First-principles data

compound & symmetry & theory & remark & energy of mixing from Ba2LaNbO6 and Sr2LaNbO6 in the C2/m structure [meV/atom] \\
\hline
BaSrLaNbO$_{6}$ & #8 & MACE-MPA-0 (machine-learned potential) & doubtful: the cell and its end members may not have kept one structure & 5.831 \\